DFT results

crystal & space group & case & functional & result \\
\hline
ordered GaP0.5Sb0.5 & R3m & lattice parameters set to Ga2AsSb values & DFT (PBEsol) & electronic density of states near the Fermi level (within about 0.2 eV) 0.049 states/eV per atom \\
BC8 Ge & - & - & DFT-LDA & electronic density of states near the Fermi level (within about 0.2 eV) 0.183 states/eV per atom; relative energy E_rel (reference: P63/mmc structure) 104.8 meV/atom \\
W2TaN3 & R32 & - & TPSS & electronic density of states near the Fermi level (within about 0.2 eV) 0.461 states/eV per atom \\
TiWO4 & Imm2 & (001) biaxial strain, ε = +2.4% & r²SCAN+D3(BJ)-ATM & electronic density of states near the Fermi level (within about 0.2 eV) 0.284 states/eV per atom \\